Simulation summary

r2SCAN+U run on Al₄VO₇ (space group #63) finished: root-mean-square displacement of aluminum atoms along a at 298 K = 0.066 angstrom, r.m.s. amplitude of vibration of aluminum parallel to the b axis at 298 K = 0.073 angstrom, u_rms,∥c(Al, 298 K) = 0.065 angstrom, root-mean-square displacement of vanadium atoms along a at 298 K = 0.072 angstrom, r.m.s. amplitude of vibration of vanadium parallel to the b axis at 298 K = 0.073 angstrom, u_rms,∥c(V, 298 K) = 0.069 angstrom
DFT (r2SCAN) run on Cs₃B₆H₁₂S₄Br (space group #186) finished: u_rms,∥c(S, 298 K) = 0.144 angstrom, S RMS displacement ⊥ c at 298 K = 0.148 angstrom, u_rms,∥c(Br, 298 K) = 0.161 angstrom, Br RMS displacement ⊥ c at 298 K = 0.174 angstrom
DFT (r2SCAN) run on Al₄C₂SeS (space group #82) finished: u_rms,∥c(Al, 298 K) = 0.074 angstrom, Al RMS displacement ⊥ c at 298 K = 0.073 angstrom, u_rms,∥c(C, 298 K) = 0.070 angstrom, C RMS displacement ⊥ c at 298 K = 0.071 angstrom, u_rms,∥c(Se, 298 K) = 0.074 angstrom, Se RMS displacement ⊥ c at 298 K = 0.068 angstrom
r2SCAN+U run on NaCrSi₂O₆ (space group #15) finished: root-mean-square displacement of silicon atoms along a at 298 K = 0.058 angstrom, r.m.s. amplitude of vibration of silicon parallel to the b axis at 298 K = 0.061 angstrom, u_rms,∥c(Si, 298 K) = 0.058 angstrom, root-mean-square displacement of oxygen atoms along a at 298 K = 0.074 angstrom, r.m.s. amplitude of vibration of oxygen parallel to the b axis at 298 K = 0.079 angstrom, u_rms,∥c(O, 298 K) = 0.075 angstrom
DFT (r2SCAN) run on Na₂CuF₄ (space group #14) finished: root-mean-square displacement of sodium atoms along a at 298 K = 0.114 angstrom, r.m.s. amplitude of vibration of sodium parallel to the b axis at 298 K = 0.133 angstrom, u_rms,∥c(Na, 298 K) = 0.107 angstrom, root-mean-square displacement of copper atoms along a at 298 K = 0.094 angstrom, r.m.s. amplitude of vibration of copper parallel to the b axis at 298 K = 0.091 angstrom, u_rms,∥c(Cu, 298 K) = 0.098 angstrom
r2SCAN+rVV10 run on SrCaZnSbP (space group #36) finished: root-mean-square displacement of strontium atoms along a at 298 K = 0.105 angstrom, r.m.s. amplitude of vibration of strontium parallel to the b axis at 298 K = 0.109 angstrom, u_rms,∥c(Sr, 298 K) = 0.095 angstrom, root-mean-square displacement of calcium atoms along a at 298 K = 0.104 angstrom, r.m.s. amplitude of vibration of calcium parallel to the b axis at 298 K = 0.095 angstrom, u_rms,∥c(Ca, 298 K) = 0.148 angstrom
DFT (r2SCAN) run on K3Pt2O4 (space group Cmcm) finished: root-mean-square displacement of oxygen atoms along a at 298 K = 0.094 angstrom, r.m.s. amplitude of vibration of oxygen parallel to the b axis at 298 K = 0.144 angstrom, u_rms,∥c(O, 298 K) = 0.102 angstrom
DFT (r2SCAN) run on scheelite-type sodium pertechnetate finished: u_rms,∥c(Na, 298 K) = 0.148 angstrom, Na RMS displacement ⊥ c at 298 K = 0.153 angstrom, u_rms,∥c(Tc, 298 K) = 0.117 angstrom, Tc RMS displacement ⊥ c at 298 K = 0.106 angstrom, u_rms,∥c(O, 298 K) = 0.141 angstrom, O RMS displacement ⊥ c at 298 K = 0.132 angstrom
DFT (r2SCAN) run on boron trioxide-I finished: u_rms,∥c(B, 298 K) = 0.088 angstrom, B RMS displacement ⊥ c at 298 K = 0.077 angstrom, u_rms,∥c(O, 298 K) = 0.099 angstrom, O RMS displacement ⊥ c at 298 K = 0.085 angstrom
r2SCAN+U run on K₂CrOF₅ (space group #63) finished: root-mean-square displacement of potassium atoms along a at 298 K = 0.159 angstrom, r.m.s. amplitude of vibration of potassium parallel to the b axis at 298 K = 0.158 angstrom, u_rms,∥c(K, 298 K) = 0.150 angstrom, root-mean-square displacement of chromium atoms along a at 298 K = 0.135 angstrom, r.m.s. amplitude of vibration of chromium parallel to the b axis at 298 K = 0.133 angstrom, u_rms,∥c(Cr, 298 K) = 0.125 angstrom
DFT (r2SCAN) run on Sm₂O₂(CN₂) (space group #164) finished: u_rms,∥c(Sm, 298 K) = 0.072 angstrom, Sm RMS displacement ⊥ c at 298 K = 0.071 angstrom, u_rms,∥c(C, 298 K) = 0.078 angstrom, C RMS displacement ⊥ c at 298 K = 0.091 angstrom, u_rms,∥c(O, 298 K) = 0.085 angstrom, O RMS displacement ⊥ c at 298 K = 0.080 angstrom
r2SCAN+rVV10 run on tin selenohypodiphosphate (space group #14) finished: root-mean-square displacement of tin atoms along a at 298 K = 0.146 angstrom, r.m.s. amplitude of vibration of tin parallel to the b axis at 298 K = 0.171 angstrom, u_rms,∥c(Sn, 298 K) = 0.177 angstrom, root-mean-square displacement of phosphorus atoms along a at 298 K = 0.102 angstrom, r.m.s. amplitude of vibration of phosphorus parallel to the b axis at 298 K = 0.107 angstrom, u_rms,∥c(P, 298 K) = 0.109 angstrom
DFT (r2SCAN) run on ZrCuSiAs-type LaMnAsO finished: u_rms,∥c(La, 298 K) = 0.080 angstrom, La RMS displacement ⊥ c at 298 K = 0.073 angstrom, u_rms,∥c(Mn, 298 K) = 0.098 angstrom, Mn RMS displacement ⊥ c at 298 K = 0.086 angstrom, u_rms,∥c(As, 298 K) = 0.087 angstrom, As RMS displacement ⊥ c at 298 K = 0.088 angstrom
r2SCAN+rVV10 run on AgGa₅Se₈ (space group #111) finished: u_rms,∥c(Ag, 298 K) = 0.144 angstrom, Ag RMS displacement ⊥ c at 298 K = 0.168 angstrom, u_rms,∥c(Ga, 298 K) = 0.112 angstrom, Ga RMS displacement ⊥ c at 298 K = 0.104 angstrom, u_rms,∥c(Se, 298 K) = 0.106 angstrom, Se RMS displacement ⊥ c at 298 K = 0.108 angstrom
DFT (r2SCAN) run on KPO₂NH (space group #148) finished: u_rms,∥c(K, 298 K) = 0.126 angstrom, K RMS displacement ⊥ c at 298 K = 0.132 angstrom, u_rms,∥c(P, 298 K) = 0.100 angstrom, P RMS displacement ⊥ c at 298 K = 0.094 angstrom, u_rms,∥c(O, 298 K) = 0.123 angstrom, O RMS displacement ⊥ c at 298 K = 0.128 angstrom
DFT (r2SCAN) run on Li3Sr2TaN4 (space group Pnnm) finished: root-mean-square displacement of lithium atoms along a at 298 K = 0.113 angstrom, r.m.s. amplitude of vibration of lithium parallel to the b axis at 298 K = 0.110 angstrom, u_rms,∥c(Li, 298 K) = 0.115 angstrom, root-mean-square displacement of strontium atoms along a at 298 K = 0.085 angstrom, r.m.s. amplitude of vibration of strontium parallel to the b axis at 298 K = 0.090 angstrom, u_rms,∥c(Sr, 298 K) = 0.102 angstrom
DFT (r2SCAN) run on ordered PtSe₀.₅S₀.₅ (space group #115) finished: u_rms,∥c(Pt, 298 K) = 0.066 angstrom, Pt RMS displacement ⊥ c at 298 K = 0.083 angstrom, u_rms,∥c(Se, 298 K) = 0.064 angstrom, Se RMS displacement ⊥ c at 298 K = 0.078 angstrom, u_rms,∥c(S, 298 K) = 0.066 angstrom, S RMS displacement ⊥ c at 298 K = 0.080 angstrom
DFT (r2SCAN) run on ThCr2Si2-type BaZn₂P₂ finished: u_rms,∥c(Ba, 298 K) = 0.141 angstrom, Ba RMS displacement ⊥ c at 298 K = 0.115 angstrom, u_rms,∥c(Zn, 298 K) = 0.116 angstrom, Zn RMS displacement ⊥ c at 298 K = 0.098 angstrom, u_rms,∥c(P, 298 K) = 0.097 angstrom, P RMS displacement ⊥ c at 298 K = 0.092 angstrom
DFT (r2SCAN) run on Ba2In2O5 (space group Ima2) finished: root-mean-square displacement of barium atoms along a at 298 K = 0.081 angstrom, r.m.s. amplitude of vibration of barium parallel to the b axis at 298 K = 0.091 angstrom, u_rms,∥c(Ba, 298 K) = 0.093 angstrom, root-mean-square displacement of indium atoms along a at 298 K = 0.083 angstrom, r.m.s. amplitude of vibration of indium parallel to the b axis at 298 K = 0.076 angstrom, u_rms,∥c(In, 298 K) = 0.075 angstrom
DFT (r2SCAN) run on NaBaP3O6N3H3 (space group C2/m) finished: root-mean-square displacement of sodium atoms along a at 298 K = 0.195 angstrom, r.m.s. amplitude of vibration of sodium parallel to the b axis at 298 K = 0.105 angstrom, u_rms,∥c(Na, 298 K) = 0.186 angstrom, root-mean-square displacement of barium atoms along a at 298 K = 0.095 angstrom, r.m.s. amplitude of vibration of barium parallel to the b axis at 298 K = 0.093 angstrom, u_rms,∥c(Ba, 298 K) = 0.090 angstrom
DFT (r2SCAN) run on TiNiGe (space group #62) finished: root-mean-square displacement of titanium atoms along a at 298 K = 0.066 angstrom, r.m.s. amplitude of vibration of titanium parallel to the b axis at 298 K = 0.071 angstrom, u_rms,∥c(Ti, 298 K) = 0.068 angstrom, root-mean-square displacement of nickel atoms along a at 298 K = 0.071 angstrom, r.m.s. amplitude of vibration of nickel parallel to the b axis at 298 K = 0.071 angstrom, u_rms,∥c(Ni, 298 K) = 0.067 angstrom
r2SCAN+U run on ZnNiF₄ (space group #65) finished: root-mean-square displacement of zinc atoms along a at 298 K = 0.078 angstrom, r.m.s. amplitude of vibration of zinc parallel to the b axis at 298 K = 0.093 angstrom, u_rms,∥c(Zn, 298 K) = 0.074 angstrom, root-mean-square displacement of nickel atoms along a at 298 K = 0.079 angstrom, r.m.s. amplitude of vibration of nickel parallel to the b axis at 298 K = 0.076 angstrom, u_rms,∥c(Ni, 298 K) = 0.070 angstrom
r2SCAN+rVV10 run on K₂SrCeSe₄ (space group #10) finished: root-mean-square displacement of potassium atoms along a at 298 K = 0.144 angstrom, r.m.s. amplitude of vibration of potassium parallel to the b axis at 298 K = 0.138 angstrom, u_rms,∥c(K, 298 K) = 0.129 angstrom, root-mean-square displacement of strontium atoms along a at 298 K = 0.095 angstrom, r.m.s. amplitude of vibration of strontium parallel to the b axis at 298 K = 0.099 angstrom, u_rms,∥c(Sr, 298 K) = 0.115 angstrom
r2SCAN+rVV10 run on praseodymium oxyiodide (space group #129) finished: u_rms,∥c(Pr, 298 K) = 0.100 angstrom, Pr RMS displacement ⊥ c at 298 K = 0.074 angstrom, u_rms,∥c(O, 298 K) = 0.109 angstrom, O RMS displacement ⊥ c at 298 K = 0.078 angstrom, u_rms,∥c(I, 298 K) = 0.112 angstrom, I RMS displacement ⊥ c at 298 K = 0.113 angstrom
DFT (r2SCAN) run on Hf₂ZrPd₄Sb₄ (space group #121) finished: u_rms,∥c(Hf, 298 K) = 0.071 angstrom, Hf RMS displacement ⊥ c at 298 K = 0.070 angstrom, u_rms,∥c(Zr, 298 K) = 0.069 angstrom, Zr RMS displacement ⊥ c at 298 K = 0.071 angstrom, u_rms,∥c(Pd, 298 K) = 0.077 angstrom, Pd RMS displacement ⊥ c at 298 K = 0.077 angstrom
DFT (r2SCAN) run on ZnIrSbO₆ (space group #102) finished: u_rms,∥c(Zn, 298 K) = 0.060 angstrom, Zn RMS displacement ⊥ c at 298 K = 0.076 angstrom, u_rms,∥c(Ir, 298 K) = 0.044 angstrom, Ir RMS displacement ⊥ c at 298 K = 0.049 angstrom, u_rms,∥c(Sb, 298 K) = 0.048 angstrom, Sb RMS displacement ⊥ c at 298 K = 0.054 angstrom
DFT (r2SCAN) run on La2ZnPtO6 (space group R-3) finished: u_rms,∥c(La, 298 K) = 0.087 angstrom, La RMS displacement ⊥ c at 298 K = 0.080 angstrom, u_rms,∥c(Zn, 298 K) = 0.075 angstrom, Zn RMS displacement ⊥ c at 298 K = 0.073 angstrom, u_rms,∥c(Pt, 298 K) = 0.058 angstrom, Pt RMS displacement ⊥ c at 298 K = 0.055 angstrom
DFT (r2SCAN) run on Sr₃CaCu₂O₆ (space group #8) finished: root-mean-square displacement of strontium atoms along a at 298 K = 0.068 angstrom, r.m.s. amplitude of vibration of strontium parallel to the b axis at 298 K = 0.075 angstrom, u_rms,∥c(Sr, 298 K) = 0.073 angstrom, root-mean-square displacement of calcium atoms along a at 298 K = 0.075 angstrom, r.m.s. amplitude of vibration of calcium parallel to the b axis at 298 K = 0.090 angstrom, u_rms,∥c(Ca, 298 K) = 0.081 angstrom
DFT (r2SCAN) run on scandium(III) sulfide (space group #148) finished: u_rms,∥c(Sc, 298 K) = 0.090 angstrom, Sc RMS displacement ⊥ c at 298 K = 0.086 angstrom, u_rms,∥c(S, 298 K) = 0.090 angstrom, S RMS displacement ⊥ c at 298 K = 0.085 angstrom
DFT (r2SCAN) run on lithium peroxide (space group #187) finished: u_rms,∥c(Li, 298 K) = 0.119 angstrom, Li RMS displacement ⊥ c at 298 K = 0.112 angstrom, u_rms,∥c(O, 298 K) = 0.096 angstrom, O RMS displacement ⊥ c at 298 K = 0.094 angstrom
DFT (r2SCAN) run on lanthanum lutetium oxide (space group #148) finished: u_rms,∥c(La, 298 K) = 0.084 angstrom, La RMS displacement ⊥ c at 298 K = 0.081 angstrom, u_rms,∥c(Lu, 298 K) = 0.076 angstrom, Lu RMS displacement ⊥ c at 298 K = 0.066 angstrom, u_rms,∥c(O, 298 K) = 0.097 angstrom, O RMS displacement ⊥ c at 298 K = 0.089 angstrom
DFT (r2SCAN) run on LiOsF6 (space group R-3) finished: u_rms,∥c(Li, 298 K) = 0.137 angstrom, Li RMS displacement ⊥ c at 298 K = 0.145 angstrom, u_rms,∥c(Os, 298 K) = 0.098 angstrom, Os RMS displacement ⊥ c at 298 K = 0.109 angstrom, u_rms,∥c(F, 298 K) = 0.136 angstrom, F RMS displacement ⊥ c at 298 K = 0.141 angstrom